DFT results

| formula | symmetry | method | effective mass of holes in the b direction [mₑ] | hole effective mass along the c axis [mₑ] | a-axis hole effective mass [mₑ] | expt. |
|---|---|---|---|---|---|---|
| TiO2 | Pnma | r2SCAN | 1.9 | 3.9 | 7.8 | TiO2 (anatase, I41/amd): hole mass = 0.8 m_e |